Simulation summary

With PBE+D3(BJ), we obtain for monoclinic GaBiTe4 (P2/m) a mean distance from the Bi site to its 6 nearest neighbours of 3.172 Å.
With PBE, we obtain for TaNbBi2 (C2) a mean distance from the Bi site to its 6 nearest neighbours of 2.892 Å.